Calculated properties

We ran r2SCAN on amorphous In2O3 (in cells of 150 atoms) (remark: a learned potential made the glass) and found that its share of linked metal-oxygen polyhedra that share a corner is 67 %, its share of linked metal-oxygen polyhedra that share an edge is 32 % and its share of linked metal-oxygen polyhedra that share a face is 1 %.